Computed values

* hexagonal gallium(III) nitride, Ca–H defect pair (Ca(Ga)–H(i)), charge +1, spin 1/2, about C1 symmetry, nucleus: Ga with 4 N at 1.93 to 1.96 Å, 1.96 Å from the atom with the most spin: r²SCAN on HSE06 geometries (remark: the isotropic part lacks core polarization; in a test radical the isotropic part was over 25% off the all-electron value) ⁶⁹Ga isotropic hyperfine coupling -90.0 MHz, axial hyperfine coupling constant b of ⁶⁹Ga (with A∥ = a + 2b) 2.60 MHz
* wurtzite AlN co-doped with Zn (16.7% of cation sites) and Ge (16.7% of cation sites), stress-free, one quasi-random Al32Zn8Ge8N48 cell, uniform polarization reversal through the layered hexagonal structure: LDA (remark: not checked against measurements) energy barrier to polarisation reversal, ΔEb 303.6 meV per formula unit, energy of the polarization-reversed state with respect to the starting state, for a fixed dopant arrangement -3.0 meV per formula unit, c-axis spontaneous polarization, half the polarization change on switching 137.8 μC cm⁻²
* lead substituted into the Σ9 (221)[1-10] symmetric tilt grain boundary of fcc copper, one Pb atom per 0.39 nm² of boundary, pulled along its normal at 0 K with the lateral lattice held, 80-site bicrystal 5.1 Å across at its narrowest with boundaries 12 Å apart, strain counted from the clean bicrystal's length, tension positive: r²SCAN normal stress at 0% elongation -5.1 GPa, normal stress at 3% elongation 1.1 GPa
* surface reaction SiI2(a) → SiI(a) + I(a) on the Si termination of hexagonal MoSi2(10-11): harmonic transition-state theory on optB88-vdW//rev-vdW-DF2 (remark: the same calculation in rev-vdW-DF2 missed its lab check on barriers; the surface itself rearranges) log10 of the forward rate constant in s⁻¹ at 200 °C 10.5, log10 of the forward rate constant in s⁻¹ at 300 °C 10.9, log10 of the forward rate constant in s⁻¹ at 400 °C 11.1, 300 °C reverse rate constant per site at unit coverages, log10(k/s⁻¹) 6.4
* LiNbO3-type lithium tantalate, Au replacing Ta: DD-RSH-CAM (remark: spin-orbit coupling matters here, and is left out; less sure for a partly filled d or f shell; a charge may not be stable; the carriers may be the host's own) trap level Et − Ev (3+/4+) 1.50 eV, trap depth Ec − Et (3+/4+) 5.04 eV, trap level Et − Ev (2+/3+) 1.70 eV, trap depth Ec − Et (2+/3+) 4.84 eV, trap level Et − Ev (+/2+) 1.89 eV, trap depth Ec − Et (+/2+) 4.65 eV
* oxygen-vacancy–hydrogen complex near the interface of amorphous-HfO2-capped monolayer WS2, 1.1 Å into the amorphous HfO2 from interface 1: r²SCAN+rVV10 (remark: one site in one model; one charge is only metastable; the passivant doesn't stay bonded at the defect; the same calculation in HSE06 missed its lab check) ε(+2/+1) − E_VBM (monolayer WS2) -0.17 eV
* beta-silicon nitride [P63/m], C–Hf defect pair (C(Si)–Hf(Si)), net spin 0 μB at charge -2 and 1 μB at charge -3: r²SCAN (remark: it has rearranged away from the named sites; this method missed its lab check) trap level Et − Ev (3-/2-) 3.99 eV, trap depth Ec − Et (3-/2-) 1.00 eV
* the reaction Co(CH3NC(CH3)NCH2)* → Co* + CH3NC(CH3)NCH2* on Co/Si-terminated CoSi2(110): RPBE//rev-vdW-DF2 (remark: an earlier saddle may be higher) forward barrier Ea,fwd, referenced to the adsorbed reactant 0.23 eV
* amorphous Ga2O3, Ga atom (bonded to 4 O; 2.41 Å from the defect) at interstitial H (charge -1; as H on metal; nearest metals Ga at 1.5 Å, Ga at 2.4 Å, Ga at 3.1 Å, Ga at 3.2 Å and Ga at 3.3 Å): r²SCAN (remark: such values missed their lab check; a learned potential made the glass; usually not the lowest form at this charge; the sign means little, as η is near 1) quadrupole interaction constant C_Q of the ⁷¹Ga nucleus -10.6 MHz, quadrupolar asymmetry 0.98
* first intermediate in the aqueous cleavage of the Si-C bond of SiF3-C(SiH3)3 (a cluster model of SiC or SiCO) by HF2⁻, 3 further explicit waters, etchant at 1 mol/L, associative path; at this point: adduct: B3LYP-D4/C-PCM Si–C_LG distance (LG: leaving group) 1.879 angstrom
* AlAs (aluminum arsenide) [F-43m], decohesion between adjacent (111) planes, cut between atomic planes 2.46 Å apart, with Al outermost on one side and As on the other: r²SCAN (remark: may depend on the slab's thickness) largest site magnetic moment with the two halves moved rigidly far apart 0.34 Bohr magnetons
* gas-phase protolysis Pt(MeCp)(CH3)I2 + HI → Pt(MeCp)I3 + CH4: ωB97M-V//ωB97X-D3(BJ) (remark: this method missed its lab check on transition metals' reaction enthalpies) enthalpy change of the reaction at 298 K -81.4 kJ mol⁻¹, Gibbs free energy of reaction at 100 °C and 1 bar -76.7 kJ mol⁻¹, Gibbs free energy of reaction at 200 °C and 1 bar -74.7 kJ mol⁻¹, Gibbs free energy of reaction at 300 °C and 1 bar -72.6 kJ mol⁻¹, Gibbs free energy of reaction at 400 °C and 1 bar -70.2 kJ mol⁻¹